Simulation summary

HSE06 hybrid DFT gives N on O's site in amorphous In-Ga-Zn oxide (In:Ga:Zn = 10:1:1) (mean over 3 sites with 4 In around the replaced O) (remark: a learned potential made the glass; not checked against measurements, and a related check on crystals missed; a single hole may be bound too weakly) a transition level below conduction band (+1/0) of 0.30 eV, a transition level below conduction band (0/-1) of 0.70 eV, a transition level above valence band (+1/0) of 1.71 eV and a transition level above valence band (0/-1) of 1.32 eV.
DFT (PBEsol) predicts that a 5-atom Pd cluster on the bare (001) surface of tetragonal, β-Mo2N-type W2N (unreacted with the surface) (remark: the same calculation in r2SCAN+rVV10 missed its lab check; the surface is metastable, as it has a lower form) has an energy of the heaped or upright form less the flat-lying form of 2.56 eV.
r2SCAN meta-GGA predicts that an unsupported (110) film with a thickness of 1.83 nm, made of aluminum (space group Fm-3m, cubic) (13 atomic layers, 300 K, current along [1-10]) (remark: not checked against measurements) has a ballistic conductance per width of 31.1 G₀/nm, a ballistic conductance per cross-sectional area of 1.31 ×10¹⁵ S/m², a ratio to the bulk's ballistic conductance per area of 0.956 and a ratio to the bulk's conductivity (at the same constant relaxation time) of 0.827.
(RPA+rSE)@PBEsol//r2SCAN+rVV10 predicts that the reaction HCl(g) → HCl(surface, split or whole) on initially bare wurtzite ZnO(10-10), after adsorbing 6.0 HCl per nm² (1.34 nm² cell) (remark: not checked against measurements) has a mean reaction energy (from zero up to this coverage) of -1.84 eV.
r2SCAN+rVV10 predicts that an N atom (bonded to 2 C and Si, and to Zr of the surface) of intact adsorbed SiMe3(NMe2) on hydroxylated monoclinic ZrO2(-111), with 4.5 bridging OH per nm² (coverage 0.75 per nm²) (remark: a bond of the surface opens) has a bond length N-C of 1.48 Å, a bond length N-Si of 1.80 Å, a bond length N-Zr (to the surface) of 2.65 Å and a height above the adsorbate-free surface's top heavy atom of 1.2 Å.
r2SCAN meta-GGA gives polar orthorhombic HfO2 (space group Pca2_1) with 3.12% of the cations replaced by La and 3.12% by Ta (stress-free, one quasi-random Hf30LaTaO64 cell, uniform polarization reversal with oxygen crossing the cation planes, through Pbcm) (remark: not checked against measurements) a switching barrier of 173.6 meV per formula unit, an energy of the reversed state relative to the start, with the dopants left in place of 0.5 meV per formula unit and a spontaneous polarization (half the charge switched along c) of 69.5 μC/cm².
r2SCAN-D4//ωB97X-D3(BJ) predicts that gas-phase negative ion formation via e⁻ + HfOBr2 → HfBr2 + O⁻ (remark: not checked against measurements) has a thermochemical threshold energy at 0 K of 6.02 eV.
ωB97M-V/SMD//B3LYP-D4 gives the aqueous cleavage of the Ge-H bond of GeH(GeH3)2-H (a cluster model of germanium) by water (helped by NH3) (3 further explicit waters, etchant at 1 mol/L, direct path with no adduct) (remark: this method missed its lab check) a Gibbs energy of the reactant complex relative to the separated reactants (25 °C) of 25.9 kJ/mol, a Gibbs energy of the transition state relative to the separated reactants (Ge-O forms, Ge-H breaks and H transfer, 25 °C) of 149.1 kJ/mol and a Gibbs energy of the product complex relative to the separated reactants (25 °C) of 25.5 kJ/mol.
optB88-vdW//r2SCAN+rVV10 gives the reaction Mo(CO)6 → Mo(CO)5* + CO* at a full inhibitor layer of C6H6 (bound by C6H6 → C6H5* + ½ H2; 2.6 per nm²), less one molecule per cell, on clean Mo(110) (1.54 nm² cell) (remark: not checked against measurements) a reaction energy (from the separated reactants to the adsorbed products) of -4.03 eV.
transition-state theory on HSE06-D3(BJ)//r2SCAN+rVV10 predicts that the reaction GeH4(g) → GeH3* + H* (dissociative adsorption; GeH3 goes to the Ge atom and H to the Sn atom) at the two atoms of one dimer (bare Ge and bare Sn) on otherwise H-covered Ge(001)-2×1 (2.56 nm² cell) (remark: r2SCAN+rVV10 missed its lab check on barriers) has a log10 of the rate of crossing the barrier in s⁻¹ (from the gas at 1 Torr, per free site, 300 °C) of -2.4, a log10 of the rate of crossing the barrier in s⁻¹ (from the gas at 1 Torr, per free site, 400 °C) of -1.6, a log10 of the rate of crossing the barrier in s⁻¹ (from the gas at 1 Torr, per free site, 500 °C) of -1.0, a log10 of the rate constant of crossing the barrier in s⁻¹ (from the adsorbed state, 300 °C) of 3.3, a log10 of the rate constant of crossing the barrier in s⁻¹ (from the adsorbed state, 400 °C) of 4.7 and a log10 of the rate constant of crossing the barrier in s⁻¹ (from the adsorbed state, 500 °C) of 5.7.
rev-vdW-DF2 predicts that the reaction SiH2CH2CHCH2* → SiHCH2CHCH2* + H* on Ni-terminated δ-Ni2Si(100) (axes b < a < c) has a Si-H distance in the transition state (breaking bond) of 2.50 Å, a magnitude of the transition state's imaginary frequency (rigid slab) of 448 cm-1, a net Bader charge on the adsorbate in the transition state of 0.02 e and a zero-point correction to the forward barrier of -0.07 eV.
PBEsol (partly with r2SCAN force constants) + T-matrix and Boltzmann transport predicts that interstitial Au in 3C-SiC (space group F-43m) (charge +1, no free-carrier scattering, 1e20 defects/cm³) (remark: the same calculation in r2SCAN missed its lab check on dopants that give free carriers; the defect's scattering is probably a little low; from a small supercell, whose images affect the defect strongly) has a mean phonon-defect scattering rate from the force-constant change alone (2 THz) of 0.15 ns⁻¹, a mean phonon-defect scattering rate from the force-constant change alone (3 THz) of 0.98 ns⁻¹, a mean phonon-defect scattering rate from the force-constant change alone (4 THz) of 4.4 ns⁻¹, a mean phonon-defect scattering rate from the force-constant change alone (6 THz) of 73 ns⁻¹, a mean phonon-defect scattering rate from the force-constant change alone (8 THz) of 170 ns⁻¹ and a mean phonon-defect scattering rate from the force-constant change alone (12 THz) of 210 ns⁻¹.
transition-state theory on r2SCAN-D4//PBE0-D3(BJ) gives the gas-phase reaction Be(OiPr)2 → Be(OH)(OiPr) + propene (remark: not checked against measurements) a log10 of the high-pressure rate constant in s⁻¹ (200 °C) of -13.7, a log10 of the high-pressure rate constant in s⁻¹ (300 °C) of -8.9 and a log10 of the high-pressure rate constant in s⁻¹ (400 °C) of -5.5.
ωB97M-V without VV10//ωB97X-D3(BJ) gives gaseous Al(nPr)Cl (name: chloro(propyl)aluminium) a dipole moment of 2.18 D.
r2SCAN + SOC predicts that NiYC2 (space group Amm2, orthorhombic) (r2SCAN structure, axes a < b < c) (remark: the lattice has imaginary phonons at 295 K in one or more functionals) has a mean Fermi velocity of 4.43 ×10⁵ m/s.
ωB97X-D3(BJ) predicts that gaseous CoF2Cl⁺ (sextet, cation of: chlorodifluorocobalt) (remark: a ground state's spin is unsure) has a Hirshfeld charge on the Co atom of 0.88 e, a Hirshfeld charge on each F atom of -0.13 e, a Hirshfeld charge on the Cl atom of 0.38 e, a Hirshfeld spin population on the Co atom of 3.17, a Hirshfeld spin population on each F atom of 0.37 and a Hirshfeld spin population on the Cl atom of 1.09.
optB88-vdW//rev-vdW-DF2 gives the (110) surface of Mo3Al (space group Pm-3n) (outer planes as cut: Mo2/Al2/Mo2/Mo2 at depths of 0.0/0.9/1.8/2.6 Å) (remark: not checked against measurements) a surface energy (at mid-range chemical potentials) of 2.8 J/m².
r2SCAN on HSE06 geometries gives the indium-vacancy pair (In_Si–V_Si) in diamond cubic silicon (charge 0, spin 1/2, about C2h symmetry, nucleus: Si with 4 Si at 2.35 to 2.36 Å, 3.91 Å from the atom with the most spin, mean of 4 alike) (remark: sensitive to the k-mesh; the isotropic part lacks core polarization) an isotropic ²⁹Si hyperfine coupling a of -11.2 MHz and an axial ²⁹Si hyperfine coupling b (A∥ = a + 2b) of -2.82 MHz.
r2SCAN meta-GGA gives tetragonal (P42/nmc) ZrO2:Y with Y at a cation-site fraction of 12.5% and compensating V_O at an O-site fraction of 3.12% (stress-free, one quasi-random Zr28Y4O62 cell) a mean optical permittivity of 4.92.
a mean-field microkinetic model on RPBE//rev-vdW-DF2 (worse than guessing on published processes) predicts that Ru-on-Ru(0001) thermal ALD (pulse sequence: Ru(acac)3, HI, H2) (doses: 10 Pa for 2 s then 100 Pa for 10 s then 100 Pa for 10 s, with 5 s purges, acac: acetylacetonate) (remark: this model missed its lab check; the model has no sink for the precursor's carbon, so any that stays limits growth; no growth of Ru; that may be false, as this functional puts deposition too far uphill) has a net Ru growth per cycle (100 °C) of 0.00 atoms/nm², a net Ru growth per cycle (200 °C) of 0.00 atoms/nm², a net Ru growth per cycle (300 °C) of 0.00 atoms/nm² and a net Ru growth per cycle (400 °C) of 0.00 atoms/nm².
RPBE + defect scattering theory predicts that Ar on Co's site in CoSi2 (space group Fm-3m) (remark: not checked against measurements) has a residual resistivity in the dilute limit of 20.4 μΩ cm per at.%.
r2SCAN on HSE06 geometries predicts that a boron monovacancy in c-boron nitride (charge 0, spin 3/2, about Td symmetry, nucleus: B with 4 N at 1.56 Å, 2.88 Å from the atom with the most spin, mean of 12 alike) has a quadrupole coupling eQVzz/h of ¹¹B of 0.01 MHz and a net spin on the atom (in its Voronoi cell) of -0.002 electrons.
HSE06 on r2SCAN geometries gives a Ga atom (bonded to 4 O; 2.53 Å from the defect) at an O vacancy holding one H (charge -1; as H on metal; the missing O was bonded to 3 In; nearest metals In at 1.5 Å, In at 2.2 Å, Ga at 2.5 Å, In at 2.7 Å and In at 3.5 Å) in amorphous phase of In-Ga-Zn-O with 3:1:2 cation stoichiometry (remark: such values missed their lab check; a learned potential made the glass; it may ionize in a larger cell; metals trap two of the electrons, and in HSE06 such forms are almost never as stable as charge +1; includes a lasting rearrangement of the glass) a quadrupole coupling C_Q of ⁷¹Ga of 29.1 MHz.
CCSD(T)//ωB97X-D3(BJ) gives the ionizing electron–Zr(SH) collision yielding SH⁺ + Zr + 2e in the gas phase (remark: not checked against measurements; a ground state's spin is unsure; an atom's spin-orbit lowering may be too small; the neutral has a lower form) a thermochemical threshold energy at 0 K of 13.65 eV.